First-principles data

RPBE-D3//r2SCAN+rVV10 gives ZrCl₄ adsorbate on a bare α-Al₂O₃(11̄02) slab (coverage 0.82 per nm², intact) (remark: not checked against measurements) an electronic adsorption energy ΔE_ads, exothermic negative of -3.05 eV. r2SCAN+rVV10 predicts that an O atom (in C4H10O3P; bonded to H and P; donating an H bond to O) of reacted BuPO3H2 (split into C4H10O3P (on Hf) and H (on O)) on amorphous HfO2 with 6.7 OH per nm² (coverage 0.42 per nm²) (remark: one small patch, and a learned potential made the glass; other products may be lower) has a d(O–H) of 1.02 angstrom, a d(O–P) of 1.56 angstrom, a hydrogen-bond distance from the donated H to the O acceptor of 1.57 angstrom and a vertical offset Δz from the highest non-H atom of the pre-adsorption surface of 1.2 angstrom. ωB97X-D3(BJ) predicts that the RuHCl₃ + SiH₄ → RuH₂Cl₂ + SiH₃Cl TS (ligand exchange, gas phase) (singlet path) (remark: spin-contaminated) has a forming Si–Cl bond length of 2.41 angstrom and a Mayer bond order between the bond-forming Si and Cl atoms of 0.51. r2SCAN-D4/SMD//B3LYP-D4 predicts that the aqueous cleavage of the Si-O bond of Si(OH)F2-OH by HF2⁻ with NH4⁺ (3 further explicit waters, etchant at 1 mol/L, its parts already together, associative path) (remark: this method missed its lab check) has a G(reactant complex) − G(separated reactants) at 25 °C of 2.5 kJ mol⁻¹, a ΔG_TS1 referenced to the separate reactants (Si–F bond making and H transfer, T = 25 °C) of 22.8 kJ mol⁻¹, a ΔG of the first intermediate (adduct) vs. separated reactants at 25 °C of -14.2 kJ mol⁻¹, a G_rel of intermediate 2 (adduct, 25 °C, reference: reactants at infinite separation) of -2.2 kJ mol⁻¹, a Gibbs free energy of TS3 (Si-O bond cleavage) relative to the separated reactants at 25 °C of 21.3 kJ mol⁻¹ and a relative free energy of the product complex (PC) at 25 °C, with the sum of the isolated reactants set to zero of -23.6 kJ mol⁻¹. r²SCAN gives heavily Tl-doped Si₃Ge (P-4m2) with 3.12% substitution on the Ge sublattice (3.8×10²⁰ cm⁻³) (ordered alloy, periodic array of neutral dopants, at the undoped r2SCAN lattice, no spin-orbit coupling) (remark: not checked against measurements) an energy of the conduction valley at 0.33 along Γ→Z above the CBM, undoped host of 0.189 eV and a change on doping of the conduction-band valley energy at 0.33 from Γ to Z relative to E_C of 0.008 eV. LAK on r2SCAN geometries gives an In atom (bonded to 6 O; 3.83 Å from the defect) (the lower in coupling of 2 such) at an O vacancy holding one H (charge +1; as H on metal; the missing O was bonded to 2 In and 1 Zn; nearest metals Zn at 1.9 Å, In at 2.2 Å, In at 2.6 Å, Zn at 2.7 Å and In at 3.3 Å) in a-In-Zn-O (cation ratio In:Zn = 5:1) (remark: such values missed their lab check, which had only other elements; a learned potential made the glass; includes a lasting rearrangement of the glass; the sign means little, as η is near 1) a ¹¹⁵In NMR quadrupolar coupling parameter C_Q of 119 MHz. HISS predicts that In on Si's site next to interstitial Cr in diamond cubic Si (space group Fd-3m) (net spin 4 μB at charge +1 and 5 μB at charge 0) (remark: such values missed their lab check) has a lattice relaxation energy in charge state +1, starting from the relaxed structure of charge state 0 of 0.10 eV, a Huang-Rhys parameter for charge state +1, from the relaxed geometry of charge state 0 of 5.7, an effective phonon energy at charge +1, +1/0 configuration coordinate of 18 meV, a lattice relaxation energy in charge state 0, starting from the relaxed structure of charge state +1 of 0.10 eV, a Huang-Rhys parameter for charge state 0, from the relaxed geometry of charge state +1 of 5.8 and an effective phonon energy at charge 0, +1/0 configuration coordinate of 17 meV. r²SCAN gives an O atom (neighbours Zn at 1.92 Å (which has 4 O), Zn at 2.02 Å (4 O), In at 2.16 Å (5 O), Zn at 2.16 Å (4 O); 2.25 Å from the defect) at an O vacancy (charge 0; the missing O was bonded to 3 In and 1 Zn; nearest metals In at 1.9 Å, Zn at 2.3 Å, In at 2.4 Å, In at 2.5 Å and Zn at 2.8 Å) in a-In–Ga–Zn–O with cation ratio In:Ga:Zn = 2:1:3 (remark: such values missed their lab check; a learned potential made the glass; it may ionize in a larger cell) a C_Q(¹⁷O) of 1.86 MHz and an electric field gradient asymmetry parameter of 0.12. r2SCAN+rVV10 with PBEsol's Born charges and ε∞ gives the Ba₅Ti₄O₁₃ member of the Ruddlesden-Popper homologous series (stress-free, space group Fmm2, the ideal Ruddlesden-Popper cell's axes a ≤ b, single domain at 0 K and fixed strain) (remark: this method missed its lab check; functionals disagree over twofold along one direction; the cell is polar, so this may be a frozen ferroelectric's response) a static κ along the a axis of 45.2, a static dielectric tensor component ε_bb of 45.2 and a static relative permittivity along the c axis of 49.6. rev-vdW-DF2 predicts that the band of the antisymmetric deformation of CH3 bonded to two Si (the lower in wavenumber of 2 such; one mode per cell) at the reacting site after the step SiMe3(NMe2) → SiMe3* + NMe2* on clean (0001) surface of the β polymorph of Si₃N₄ (1.5 nm² cell) (remark: not checked against measurements; the product may have lower forms) has an IR intensity per cell with the field normal to the surface of 2.2 km/mol. RPBE on r2SCAN geometries gives Cr on the Si site (Cr_Si) in palladium silicide (space group P6̄2m, no. 189) (the lowest of the inequivalent sites, rich limits set by the pure elements or spontaneous vacancies, ignoring other compounds) (remark: not checked against measurements) a dissolution energy of Cr from bulk Cr (Pd-rich) of 0.14 eV and a dissolution energy of Cr from bulk Cr (Si-rich) of 2.13 eV. r²SCAN gives an ordered alloy with P substituting for 1 of 8 As atoms in gallium arsenide (space group F4̄3m, no. 216) (neutral Ga8As7P cell of symmetry F-43m, in shear on (111) along [11-2], other stresses relaxed) a change in volume when sheared to 42% strain of -4.6 %, a change in volume when sheared to 45.5% strain of -5.5 % and a change in volume when sheared to 49% strain of -6.5 %. r²SCAN predicts that Ia-3 In₂O₃ with 4.8×10²⁰ Br atoms/cm³ occupying 1.04% of the O positions (periodic array of neutral dopants, at the undoped r2SCAN lattice, no spin-orbit coupling) (remark: the same calculation in HSE06 missed its lab check) has a height of the Fermi level above the valence band top of 2.495 eV, an increase in the optical absorption threshold energy of 0.857 eV, an optical effective mass of the conduction electrons of 0.330 m_e and a bare plasma frequency ω_p of 1.41 eV. LC-ωPBE-D3(BJ)/SMD//B3LYP-D4 predicts that the reaction H₃PO₄ + GeF₃(NH₂) → NH₃ + P(O)(OH)₂(OGeF₃) in aqueous solution (undissociated molecules at 1 mol/L in pure water, no explicit solvent) (remark: checked against only a few measurements) has a reaction free energy at 25 °C of 25.0 kJ mol⁻¹. harmonic transition-state theory on r2SCAN+rVV10//rev-vdW-DF2 gives the dissociation of adsorbed SiBr₂Cl₂ into adsorbed SiBrCl₂ and adsorbed Br on the Si-terminated (021) surface of ZrSi₂ (c < a < b setting) (remark: the same calculation in rev-vdW-DF2 missed its lab check on barriers; DFT didn't follow the whole path) a log10 of the forward rate constant in s⁻¹ at 200 °C of 9.8, a log10 of the forward rate constant in s⁻¹ at 300 °C of 10.3, a log10 of the forward rate constant in s⁻¹ at 400 °C of 10.6, a lg(k_rev/s⁻¹) at 300 °C, site-normalised, unit coverages of -6.9 and a log₁₀ of the surface reaction probability per collision from the gas phase at 300 °C of -3.0. HSE06-D3(BJ)//r2SCAN+rVV10 gives the reaction C (second layer) + Si (top layer) → C (top layer) + Si (second layer) (direct exchange between the top two layers; the two bonded atoms swap places directly, with no adatom or vacancy to help) on clean Si(001)-2×1 (2.36 nm² cell) (remark: not checked against measurements; a bare dimer is flat rather than buckled in some state; the reference surface relaxed to a lower form) a ΔE_rxn of -0.45 eV and an energy of reaction to the product, lowest-energy site found of -0.59 eV.